crystal	symmetry	method	magnetic moment [μ_B/atom]
LiMn6In3Sb3	P-6m2	DFT (PBEsol)	1.02
Mn6ZnGaC2	P4/mmm	DFT (PBEsol)	0.96